Calculated properties

ZnPb3STe3 [R3m]
functional: PBEsol
elastic constant C44: 19.13 GPa
Poisson's ratio (Hill average): 0.384
longitudinal speed of sound in a polycrystal: 2.946 km/s
transverse speed of sound in a polycrystal: 1.280 km/s
elastic Debye temperature: 140.9 K

Al6CuBa [P4/mmm]
functional: PET-OMAD-S (machine-learned potential)
elastic constant C44: 41.46 GPa
Poisson's ratio (Hill average): 0.245
longitudinal speed of sound in a polycrystal: 5.474 km/s
transverse speed of sound in a polycrystal: 3.180 km/s
elastic Debye temperature: 386.9 K

Al4In2AsSb5 [P3m1]
functional: PBEsol
elastic constant C44: 23.16 GPa
Poisson's ratio (Hill average): 0.286
Vickers hardness (empirical estimate): 3.859 GPa
longitudinal speed of sound in a polycrystal: 4.238 km/s
transverse speed of sound in a polycrystal: 2.322 km/s
elastic Debye temperature: 248.6 K

Ga2S2Se [I41md]
functional: PBEsol
elastic constant C44: 21.63 GPa
highest zone-centre vibration of the computed cell: 384.1 cm⁻¹
Poisson's ratio (Hill average): 0.223
longitudinal speed of sound in a polycrystal: 3.772 km/s
transverse speed of sound in a polycrystal: 2.251 km/s
elastic Debye temperature: 256.0 K